Q: What does r2SCAN give for Ti interstitial migration in diamond-cubic carbon (charge state 0)?
A: The migration barrier (in all three dimensions) is 1.57 eV.

Q: What does HSE06 give for interstitial H in Ba2MgGe2O7 (P-421m)?
A: The transition level above valence band (+1/-1) is 4.03 eV and the transition level below conduction band (+1/-1) is 1.49 eV.